DFT results

## O_i in amorphous InGaZnO$_4$ with a low mass density of 4.75 g/cm³, at a site where it rests at charge 0 as a peroxide ion, with O bonded to In at 2.17 Å, In at 2.25 Å, and O bonded to Zn at 2.09 Å, In at 2.16 Å, Fermi level at the conduction band minimum, against ½O2
DFT-r2SCAN results
remark: a learned potential made the glass; not checked against measurements, and a related check on crystals missed; one site in one model
formation energy (charge 0): 0.35 eV

## Ru adatom on P/Ru(0001) at a precoverage of 5.9 P per nm², 1.02 nm² cell
rev-vdW-DF2 results
remark: this method missed its lab check on clean surfaces; the surface itself rearranges
formation energy (against Ru(s)): 0.40 eV
change in adsorption energy from the clean surface (positive if weaker): -0.94 eV

## interstitial O in amorphous In-Zn oxide (In:Zn = 5:1), at a site where it rests at charge 0 as a peroxide ion, with O bonded to Zn at 1.98 Å, Zn at 2.05 Å, In at 2.22 Å, and O bonded to Zn at 2.01 Å, In at 2.42 Å, In at 2.44 Å, Fermi level at the conduction band minimum, against ½O2
DD-PBE0 results
remark: a learned potential made the glass; not checked against measurements, and a related check on crystals missed; a single hole may be bound too weakly; one site in one model
formation energy (charge -1): 0.47 eV

## N_O in amorphous In-Ga oxide (In:Ga = 3:1), at an O site originally bonded to Ga at 1.97 Å, In at 2.12 Å, In at 2.19 Å, In at 2.32 Å, Fermi level at the conduction band minimum, against ½N2 and ½O2
HISS results
remark: a learned potential made the glass; not checked against measurements, and a related check on crystals missed; a single hole may be bound too weakly; one site in one model
formation energy (charge 0): 5.05 eV

## interstitial O in amorphous In-Ga-Zn oxide (In:Ga:Zn = 3:1:1), at a site where it rests at charge 0 as a peroxide ion, with O bonded to Zn at 1.97 Å, Ga at 2.04 Å, and O bonded to In at 2.09 Å, In at 2.19 Å, Fermi level at the conduction band minimum, against ½O2
HSE06 (relaxed in HSE06) results
remark: a learned potential made the glass; not checked against measurements, and a related check on crystals missed; one site in one model
formation energy (charge 0): 0.63 eV
formation energy (charge -1): 0.96 eV
formation energy (charge -2): -0.18 eV

## N on O's site in amorphous Ga-Zn oxide (Ga:Zn = 1:5), at an O site originally bonded to Zn at 1.93 Å, Zn at 1.95 Å, Zn at 1.95 Å, Zn at 2.02 Å, Fermi level at the conduction band minimum, against ½N2 and ½O2
HISS results
remark: a learned potential made the glass; not checked against measurements, and a related check on crystals missed; one site in one model
formation energy (charge +1): 6.90 eV
formation energy (charge -1): 3.41 eV

## atomic O coadsorbed with 6.0 preadsorbed CO per nm² on Rh(111), 1.01 nm² cell
rev-vdW-DF2 results
remark: this method missed its lab check on clean surfaces
formation energy (against H2O(g) and H2(g)): 0.53 eV
change in adsorption energy from the clean surface (positive if weaker): 0.32 eV

## CH$_2$C(O)CHNCH$_2$O/Cu(111)
optB88-vdW//rev-vdW-DF2 results
remark: the same calculation in rev-vdW-DF2 missed its lab check
formation energy (against CH4(g), H2O(g), NH3(g) and H2(g)): 5.66 eV

## Ge vacancy near the SiO$_2$/Si$_{0.75}$Ge$_{0.25}$(001) interface (Si$_{0.75}$Ge$_{0.25}$ strained to Si), 2.1 Å into the Si0.75Ge0.25 from interface 1, at a site bonded to 1 Ge + 3 Si, Fermi level at the VBM of Si0.75Ge0.25, against Ge
DFT-HSE06 results
remark: one site in one model; a lower state of another sort isn't counted; not checked against measurements
formation energy (charge -1): 2.76 eV

## an O vacancy holding one H in amorphous In-Ga-Zn oxide (In:Ga:Zn = 4:1:1), mean over sites, Fermi level at the conduction band minimum, against ½O2 and ½H2
DD-PBE0 results
remark: a learned potential made the glass; not checked against measurements
formation energy (charge +1): 3.26 eV

## F on O's site in amorphous In-Ga oxide (In:Ga = 1:2), at an O site originally bonded to Ga at 1.93 Å, Ga at 1.95 Å, Ga at 1.97 Å, In at 2.15 Å, Fermi level at the conduction band minimum, against ½F2 and ½O2
DD-PBE0 results
remark: a learned potential made the glass; not checked against measurements; one site in one model; may include the glass's own relaxation; the ion has left its site, so it's more like an interstitial near a neutral vacancy
formation energy (charge -1): -0.01 eV

## F interstitial in 1:2:1 (In:Ga:Zn) amorphous In-Ga-Zn oxide, at a site where it rests at charge -1 as a fluoride ion, with F bonded to Ga at 2.10 Å, In at 2.23 Å, In at 2.26 Å, Fermi level at the conduction band minimum, against ½F2
HSE06 (relaxed in HSE06) results
remark: a learned potential made the glass; not checked against measurements; one site in one model
formation energy (charge -1): -3.09 eV

## substitutional F at the O site in a-InGaZnO with In:Ga:Zn = 1:3:6, at an O site originally bonded to Ga at 1.87 Å, Zn at 1.97 Å, Zn at 2.05 Å, Zn at 2.05 Å, Fermi level at the conduction band minimum, against ½F2 and ½O2
DD-PBE0 results
remark: a learned potential made the glass; not checked against measurements; one site in one model; the ion has left its site, so it's more like an interstitial near a neutral vacancy; includes a lasting rearrangement of the glass
formation energy (charge -1): 0.38 eV

## PtF* on Si-terminated PtSi(011) (setting with b < a < c)
RPBE//rev-vdW-DF2 results
remark: the same calculation in rev-vdW-DF2 missed its lab check; some starts fell apart, so it may be short-lived
formation energy (against Pt(s), HF(g) and H2(g)): 0.08 eV

## peroxide O-O dimer (self-trapped holes, defect charge +2) in amorphous In-Ga-O (2:1 In:Ga), on atoms within a few Å of an O site at the top of the valence band, originally bonded to In at 2.14 Å, In at 2.19 Å, In at 2.20 Å, In at 2.27 Å, Fermi level at the conduction band minimum, against the perfect film
DFT-HSE06 results
remark: a learned potential made the glass; not checked against measurements, and a related check on crystals missed; one site in one model
formation energy (charge +2): 2.27 eV

## CNH$_2$ adsorbed on C54-TiSi$_2$(111) with Si termination
r2SCAN+rVV10//rev-vdW-DF2 results
remark: the same calculation in rev-vdW-DF2 missed its lab check
formation energy (against CH4(g), NH3(g) and H2(g)): 2.05 eV